Computed values

Hf(NMe2)4 adsorbed on fluorinated monoclinic HfO2(001), with 7.6 bridging F per nm² (coverage 0.95 per nm², intact) was studied in r²SCAN+rVV10 (remark: not checked against measurements; one of several forms of this termination; the surface is metastable, as it has a lower form), where its adsorption energy (negative if bound) equals -3.54 eV.
Within RPA@PBEsol//r²SCAN+rVV10, HfCl4 on hydroxylated α-quartz SiO2(0001) with 9.7 geminal (Q2) silanols per nm² (coverage 0.70 per nm², intact) (remark: not checked against measurements) is found to have an adsorption energy (negative if bound) of -0.97 eV.